Calculated properties

Compound	Space group	System	Functional	Remark	Result
cadmium monosulfide	No. 186	interstitial Li at the I2 stacking fault on (0001), charge +1	HSE06 on r2SCAN geometries	not checked against measurements	minimum segregation energy over sites in the planar fault, for the side of the polar fault on which the defect has the lower energy, negative if bound to the fault -0.210 eV
hafnium(IV) silicate	No. 141	substitutional tantalum impurity at the hafnium site	HSE06	this method missed its lab check on levels	zero-phonon line energy E_ZPL for capture of a hole by the defect with charge 0 4.78 eV; Franck–Condon shift for hole capture at charge 0 0.90 eV; mean phonon energy ħω for hole capture at q = 0 97 meV; Huang–Rhys factor (lower bound) for hole capture in the 0 charge state 9.3; classical hole capture barrier from the configuration coordinate diagram (initial charge 0) 4.16 eV; luminescence band maximum for radiative capture of a hole by the defect with charge 0 3.88 eV
surface decomposition of SiFCH3* to SiCH3* + F* on the Si termination of TaSi2(10-12)	-	-	harmonic transition-state theory on optB88-vdW//rev-vdW-DF2	the same calculation in rev-vdW-DF2 missed its lab check on barriers; the surface itself rearranges	base-10 logarithm of the forward reaction rate constant in s⁻¹ at 200 °C 10.0; base-10 logarithm of the forward reaction rate constant in s⁻¹ at 300 °C 10.4; base-10 logarithm of the forward reaction rate constant in s⁻¹ at 400 °C 10.8; log10 of the reverse reaction rate per site in s⁻¹ at unit coverages and 300 °C 8.0
clean Mo(110) surface versus an a-SiO2 surface with 4.1 OH groups per nm²	-	initial uptake of dicarbonyl(methylcyclopentadienyl)(nitrosyl)molybdenum after the inhibitor acetylacetone (enol) (100 Pa; a full layer wherever it stays), precursor at 10 Pa	transition-state theory on optB88-vdW//r2SCAN+rVV10 (no better than guessing on published processes)	r2SCAN+rVV10 missed its lab check on sticking probabilities; first steps on ideal surfaces, not a film's selectivity; one patch of a glass that a learned potential made; the limits are for a further step that takes 1 s or no time; the slab has a lower form; this approach missed its lab check on selectivity; uptake on Mo(110) is rough	log10 uptake-rate ratio, Mo(110) over SiO2, at 150 °C (lower bound) -28.1; orders of magnitude by which uptake on Mo(110) is faster than on SiO2 at 150 °C, upper limit -17.1
Pca2₁ HfO2	-	(111) film at -1% biaxial strain	r2SCAN	not checked against measurements	unit-cell dimension a 5.222 angstrom; b 5.011 angstrom; c 5.043 angstrom
AlMe2Cl adsorbed on hydroxylated monoclinic ZrO2(-111), with 2.3 terminal OH, 2.3 bridging OH and 2.3 H2O per nm²	-	coverage 0.75 per nm², intact	ωB97M-V//r2SCAN+rVV10	not checked against measurements; a bond of the surface opens	Ead with ½ E([AlMe2Cl]2) as the gas-phase reference -1.60 eV
free pair of neutral sulfur and rhodium atoms	-	lowest electronic state found, head-on collision, by centre-of-mass energy	scalar-relativistic CCSD(T)	not checked against measurements	r_min(E = 1000 eV) 0.548 angstrom; r_min(E = 3000 eV) 0.3748 angstrom
clean copper (111) surface	-	reaction [C2F3O2]* + Ru(tmm)(CO)3 → [C2F3O2]Ru(tmm)(CO)2* + CO (Ru(tmm)(CO)3 = tricarbonyl(trimethylenemethane)ruthenium) at a full inhibitor layer of CF3COOH (bound by CF3COOH → C2O2F3* + ½ H2; 6.1 per nm²), less one molecule per cell,, 1.48 nm² cell, gas at 10 Pa	transition-state theory on r2SCAN+rVV10	not checked against measurements; no saddle was found; the products lie above the transition state; with estimated vibrations	log10 of the reaction probability per surface collision at 250 °C -19.2
methylated amorphous SiO2 (a model of SiOCH), with 2.8 Si-CH3 and 1.4 OH per nm²	-	reaction CHO2* + H2 → HCOOH + H* at a full inhibitor layer of HCOOH (bound by HCOOH + OH* → CHO2* + H2O; 1.4 per nm²), 1.45 nm² cell	r2SCAN+rVV10	this method missed its lab check on layers' densities and losses; one patch of a glass that a learned potential made; the slab may have a lower form	activation barrier relative to the adsorbed state 1.82 eV; ETS relative to the separated reactants 1.74 eV; reaction energy to the adsorbed products, relative to the separated reactants 0.72 eV; net reaction energy with reactants and products at infinite separation 1.05 eV; desorption energy E_des of the gas-phase product 0.33 eV
CH3 adsorbed on Rh(211)	-	1.07 nm² cell	RPBE//rev-vdW-DF2	-	average E_ads at 0.9 adsorbates/nm², negative for exothermic adsorption -1.88 eV; average E_ads at 2.8 adsorbates/nm², negative for exothermic adsorption -1.88 eV; average E_ads at 5.6 adsorbates/nm², negative for exothermic adsorption -1.62 eV; average E_ads at 7.5 adsorbates/nm², negative for exothermic adsorption -1.52 eV; average E_ads at 8.4 adsorbates/nm², negative for exothermic adsorption -1.40 eV; average E_ads at 9.4 adsorbates/nm², negative for exothermic adsorption -1.28 eV
amorphous InGaZnO4 with a low mass density of 4.75 g cm⁻³	-	O atom (bonded to 3 In; 3.19 Å from the defect) at interstitial H (charge -1; as H on metal; nearest metals Zn at 1.7 Å, In at 2.2 Å, In at 2.2 Å, Ga at 2.9 Å and In at 3.3 Å)	LAK on r2SCAN geometries	such values missed their lab check; a learned potential made the glass; usually not the lowest form at this charge; includes a lasting rearrangement of the glass	¹⁷O quadrupole coupling constant (C_Q) 3.69 MHz
MoSi2-type Ti2Zn	I4/mmm	r2SCAN structure	LAK + Boltzmann transport with a constant mean free path	the same calculation in r2SCAN missed its lab check	ordinary RH (B ∥ a, B → 0, 295 K) -0.649 ×10⁻¹⁰ m³/C; weak-field ordinary Hall constant at 295 K for a c-axis field (positive if hole-like) -0.726 ×10⁻¹⁰ m³/C; orientationally averaged weak-field ordinary Hall coefficient at 295 K -0.675 ×10⁻¹⁰ m³/C
H atom transfer from adsorbed W(OH)F4 to the Si-terminated (112) surface of tetragonal WSi2, leaving WOF4*	-	-	harmonic transition-state theory on r2SCAN+rVV10//rev-vdW-DF2	the same calculation in rev-vdW-DF2 missed its lab check on barriers; a lower minimum than the products' lies just after the saddle	log10 of the reverse reaction rate per site in s⁻¹ at unit coverages and 300 °C 2.2
CH3C(CH3)OH adsorbed on the W(110) surface	-	-	optB88-vdW//rev-vdW-DF2	the same calculation in rev-vdW-DF2 missed its lab check	ΔE_form with CH4, H2O and H2 gases as the energy reference 1.47 eV
the gas-phase dissociative electron attachment e⁻ + BMe2(SMe) → BMe2⁻ + SMe	-	-	ωB97M-V//ωB97X-D3(BJ)	not checked against measurements	thermochemical reaction threshold ΔE(0 K) 4.54 eV
bixbyite scandium sesquioxide	-	substitutional tungsten impurity at the scandium site, on the 8a site with 6 O neighbours at a mean 2.12 Å	DD-RSH-CAM	-	FWHM at 300 K of the luminescence from electron capture by a centre of charge +3 0.78 eV
H at an interstitial site in amorphous In-Ga-Zn oxide (In:Ga:Zn = 1:1:2 at. ratio)	-	charge -1, as a hydroxyl whose O is bonded to Zn at 1.91 Å, Zn at 2.05 Å, with the next O 2.62 Å from H	r2SCAN	a learned potential made the glass; this method's wavenumbers just missed their lab check	harmonic O-H stretching frequency 3741 1/cm; r(O–H) 0.966 angstrom; Bader charge on H 0.58 e
wurtzite AlN co-doped with Ca (16.7% of cation sites) and Ti (16.7% of cation sites)	-	(0001) film at -3% biaxial strain, one quasi-random Al32Ca8Ti8N48 cell, single domain	PBEsol	not checked against measurements	33 component of the piezoelectric stress tensor e 1.02 C/m²; 31 component of the piezoelectric stress tensor e -0.74 C/m²; 15 component of the piezoelectric stress tensor e -0.52 C/m²; substrate-clamped piezoelectric coefficient (e31,f) -1.17 C/m²
the gas-phase dissociation C2H5Br → CH3CHBr + H	-	parent molecule: bromoethane	B2GP-PLYP-D3(BJ)//ωB97X-D3(BJ)	not checked against measurements	bond dissociation energy at 0 K 4.08 eV
amorphous In-Ga-Zn oxide (In:Ga:Zn = 2:1:2)	-	In atom (neighbours O at 2.04, 2.14, 2.14, 2.27 and 2.29 Å; nearest metal In at 3.28 Å; 2.6 Å from the defect) at an O vacancy (charge +1; the missing O was bonded to 2 In, 1 Ga and 1 Zn; nearest metals Zn at 1.9 Å, In at 2.2 Å, Ga at 2.4 Å, In at 2.6 Å and Zn at 3.1 Å)	r2SCAN	not checked against measurements; a learned potential made the glass; it may ionize in a larger cell; this method's Ga and In couplings were 30 to 70% too small in two measured radicals; the isotropic part lacks core polarization; this form is never the stable one in HSE06	isotropic hyperfine parameter a for In-115 248 MHz; ¹¹⁵In hyperfine coupling tensor principal component (smallest in magnitude) 243 MHz; ¹¹⁵In hyperfine coupling tensor principal component (intermediate in magnitude) 244 MHz; largest-magnitude principal value of the ¹¹⁵In hyperfine tensor 258 MHz
TiN (100), bare	-	1,2,4-triazole adsorbed, 1.16 nm² cell	transition-state theory on r2SCAN+rVV10	not checked against measurements	Arrhenius desorption activation energy of the intact molecule at 250 °C 1.04 eV; log10 of the pre-exponential factor for molecular desorption in s⁻¹ at 250 °C 16.9; lg(k_des/s⁻¹), molecular desorption, T = 150 °C 4.4; lg(k_des/s⁻¹), molecular desorption, T = 250 °C 6.8; lg(k_des/s⁻¹), molecular desorption, T = 350 °C 8.4; lg(k_des/s⁻¹), molecular desorption, T = 450 °C 9.5
3-layer stack of MoSi2N4 in AbBcBbA BaAcAaB AbBcBbA stacking	-	sites lettered from the bottom, anions in capitals	r2SCAN+rVV10	not checked against measurements	Γ-point valence band edge referenced to the upper vacuum level -5.392 eV; layer 1 contribution to the VBM (layers counted from the bottom) 22 %; layer 2 contribution to the VBM (layers counted from the bottom) 56 %; layer 3 contribution to the VBM (layers counted from the bottom) 22 %; CBM energy at the K point referenced to the top-surface vacuum level -3.561 eV; projected weight of the lowest-energy conduction band state on layer 1 from the bottom 33 %
a-Si3N4 with an areal density of 4.3 per nm² for NH2 and 4.3 per nm² for NH	-	reaction N-[C3H7Cl2Si]* + Hf(NMe2)4 → N-Hf(NMe2)3* + [C3H7Cl2Si]NMe2 (Hf(NMe2)4 = tetrakis(dimethylamido)hafnium) at a full inhibitor layer of trichloro(propyl)silane (bound by Si(nPr)Cl3 + H* → SiC3H7Cl2* + HCl; 2.6 per nm²), less one molecule per cell,, 1.16 nm² cell, gas at 10 Pa	transition-state theory on HSE06-D3(BJ)//r2SCAN+rVV10	not checked against measurements; a higher saddle may lie on the way; from a constrained structure, not a true saddle; its edge-sharing tetrahedra may be unusually reactive; one patch of a glass that a learned potential made; the slab has a lower form; with estimated vibrations	base-10 logarithm of the unimolecular rate constant from the adsorbed state in s⁻¹ at 250 °C -19.5
breakdown of SiH3N(CH3)2 already adsorbed on Co/Si-terminated CoSi(100) into N(CH3)2* and SiH3*	-	-	r2SCAN+rVV10//rev-vdW-DF2	not checked against measurements; the slab's lower magnetic state isn't used	energy of reaction with all species adsorbed separately -0.06 eV
wurtzite Al0.67Sc0.33N with 4.17% Zn on the cation sublattice and 4.17% O on the anion sublattice	-	stress-free, one quasi-random Al30Sc16Zn2N46O2 cell	PBEsol	-	piezoelectrically stiffened longitudinal sound velocity along the c axis 8.22 km s⁻¹
free-standing GaSe monolayer with C at the Se site	-	-	rev-vdW-DF2	not checked against measurements	formation energy when neutral (from graphite and solid Se) 4.05 eV
single Al atom on free-standing graphene with a six-atom vacancy (one ring removed) whose 6 edge atoms are each terminated by one H	-	-	rev-vdW-DF2 on r2SCAN+rVV10 geometries	the same calculation in r2SCAN+rVV10 missed its lab check	binding energy at the most stable site, relative to the free atom (positive = bound) 1.31 eV; transition-state energy relative to the isolated atom, for passage through the sheet 0.39 eV; energy change from an adatom on the pristine sheet to the most stable site -0.16 eV; energy at the top of the pass-through path measured from the adatom state on the pristine monolayer 1.53 eV
graphite(0001) slab	-	one impact of a neutral 5 eV Ar atom, incident at 60° from the normal, on a line that passes 1.79 Å from C at the top and 1.37 Å from C at the top, slab at 0 K, at the moment of the greatest force on the projectile	r2SCAN molecular dynamics	the total energy wasn't well conserved; one trajectory, not a mean	projectile KE 3.71 eV
SiO2 on strained Si0.5Ge0.5(001) lattice-matched in plane to Si	-	interstitial H (charge -1; 4.5 Å into the amorphous SiO2 from the interface; nearest its centre are H at 0.0 Å, Si at 1.5 Å and O at 2.3 Å) in a stack	PBEsol on HSE06 geometries	atoms' shifts narrowly missed their lab check; one small model of the interface; the alloy is an ordered stand-in	defect-induced initial-state ΔEB(Si 2p) for one atom at a distance of 3.1 Å from the defect center -1.28 eV; defect-induced O 1s XPS binding energy shift in the initial-state approximation for the one atom of the lower-valued of 2 types located 3.1 Å from the center of the defect -0.75 eV; mean initial-state O 1s core-electron binding energy shift (ΔCEBE) induced by the defect on 2 atoms lying 3.1 Å from its centre, the higher in value of 2 classes at that radius -0.49 eV; defect-induced initial-state ΔEB(O 1s) for one atom at a distance of 3.3 Å from the defect center -0.71 eV; defect-induced initial-state ΔEB(Si 2p) for one atom at a distance of 3.5 Å from the defect center -0.49 eV; defect-induced initial-state ΔEB(O 1s) for one atom at a distance of 3.7 Å from the defect center -0.38 eV
(100) crystal plane of beta-phase ZrF4, as a surface	-	reaction ZrBr3* + F* + HBr(g) → ZrBr4* + HF(g) at a top Zr atom (originally bonded to 6 F), 1.54 nm² cell	RPBE//r2SCAN+rVV10	not checked against measurements; a state may be metastable	reaction energy of the ligand's uptake 1.20 eV
hydrogenated amorphous silicon carbonitride (SiCN:H) with 39% H (modelled as Si36N22C28H54)	-	one triplet O2 molecule, at one cell's bottleneck, in a ring of 13 Si, 10 C and 3 N atoms, centred 1.84 Å from the nearest atom of the undisturbed glass, closest contact O to H 2.18 Å, at the transition state	r2SCAN+rVV10	the glass is a bond-switching model; the search can miss sites where the gas takes an electron or reacts	q_Bader(molecule) -0.04 e; molecular spin population as a fraction of that of the isolated molecule 0.98; bond distance within the molecule 1.225 angstrom; maximum atomic displacement of the glass 0.81 angstrom; host strain energy 0.19 eV
the gas-phase reaction Ir(C5Me5)(C2H4)2 → Ir(C5Me5)(C2H4) + C2H4	-	-	a collision-limit estimate on ωB97M(2)//PBE0-D3(BJ)	not checked against measurements	log10 of the upper-bound first-order rate constant (s⁻¹) in the high-pressure limit at 200 °C -4.0; log10 of the upper-bound first-order rate constant (s⁻¹) in the high-pressure limit at 300 °C 0.0; log10 of the upper-bound first-order rate constant (s⁻¹) in the high-pressure limit at 400 °C 2.7